First-principles data

## ligand exchange in water (C2H8N2 + [Ga(H2O)6]³⁺ ⇌ [Ga(C2H8N2)(H2O)4]³⁺ + 2 H2O), ligand, in any protonation state: ethylenediamine
ωB97M-V/SMD//B3LYP-D4 with 12 explicit outer waters results
remark: this method missed its lab check; the method's mean absolute error on like measurements is 1.8 log units; a structure keeps a stray imaginary mode
log10 of the binding constant at 25 °C: 13.1
standard Gibbs energy of reaction at 25 °C: -74.6 kJ/mol

## aqueous complexation reaction [Fe(H2O)6]3+ + C3H3NS = [Fe(C3H3NS)(H2O)5]3+ + H2O, ligand, in any protonation state: thiazole
ωB97M-V/C-PCM//B3LYP-D4 with no outer waters results
remark: the same calculation in ωB97M-V/SMD missed its lab check
log10 of the binding constant at 25 °C: 4.8

## reaction [RuF4(H2O)2]⁻ + F⁻ ⇌ [RuF5(H2O)]²⁻ + H2O in aqueous solution
ωB97M-V/C-PCM//B3LYP-D4 with no outer waters results
remark: the same calculation in ωB97M-V/SMD missed its lab check
log10 of the binding constant at 25 °C: 7.0

## reaction [Ni(H2O)6]²⁺ + CHN4⁻ ⇌ [Ni(CHN4)(H2O)5]⁺ + H2O in aqueous solution, ligand, in any protonation state: tetrazolate
ωB97M-V/C-PCM//B3LYP-D4 with no outer waters results
remark: the same calculation in ωB97M-V/SMD missed its lab check
log10 of the binding constant at 25 °C: 9.3